- beta-MgAgSb (P4/nmm): r²SCAN + SOC (remark: The undoped crystal's own electrons and holes change the coefficient by 10 μV/K or more up to 10²¹ per cm³ at 300 K, up to 10²¹ at 600 K and up to 10²¹ at 900 K, and the second set's often at heavier doping and lower temperature too. Those values hang on the overlap, and on giving electrons and holes the same relaxation time. r2SCAN can close a real gap. HSE06 gives these bands no gap) undoped Seebeck coefficient at 300 K 7 uV/K, undoped Seebeck coefficient at 600 K 13 uV/K, undoped Seebeck coefficient at 900 K 15 uV/K
- ThCuPO (P4/nmm): r²SCAN + SOC (remark: The undoped crystal's own electrons and holes change the coefficient by 10 μV/K or more up to 10²⁰ per cm³ at 300 K, up to 10²⁰ at 600 K and up to 10²⁰ at 900 K, and the second set's often at heavier doping and lower temperature too. Those values hang on the overlap, and on giving electrons and holes the same relaxation time. r2SCAN can close a real gap) undoped Seebeck coefficient at 300 K -1 uV/K, undoped Seebeck coefficient at 600 K -1 uV/K, undoped Seebeck coefficient at 900 K 3 uV/K
- kesterite copper zinc silicon selenide: r²SCAN + SOC (remark: The undoped crystal's own electrons and holes change the coefficient by 10 μV/K or more up to 10¹⁸ per cm³ at 900 K, and the second set's often at heavier doping and lower temperature too. Those values hang on the gap, and on giving electrons and holes the same relaxation time. r2SCAN usually makes a gap too narrow. HSE06 gives these bands a gap of 1.87 eV) undoped Seebeck coefficient at 600 K -663 uV/K, undoped Seebeck coefficient at 900 K -442 uV/K
- Ag$_2$MgSnS$_4$ (I$\bar{4}$, no. 82): r²SCAN + SOC (remark: The undoped crystal's own electrons and holes change the coefficient by 10 μV/K or more up to 10¹⁸ per cm³ at 900 K, and the second set's often at heavier doping and lower temperature too. Those values hang on the gap, and on giving electrons and holes the same relaxation time. r2SCAN usually makes a gap too narrow. HSE06 gives these bands a gap of 1.94 eV) undoped thermopower at 900 K with ∇T along a -569 uV/K, thermoelectric power of the undoped crystal parallel to the c axis at 900 K -552 uV/K